DFT results

Compound  Space group  Functional  Remark  Result
rhombohedral NbMo$_{4}$  R-3m, No. 166  DFT-PBEsol  without LO-TO splitting  highest Γ-point phonon frequency 251 1/cm
orthorhombic Nb$_{6}$CuAg$_{3}$  Amm2, No. 38  DFT-PBEsol  doubtful: it relaxed to a cell whose proportions differ from the given one's by over 8%  mean atomic volume 16.8 Å³/atom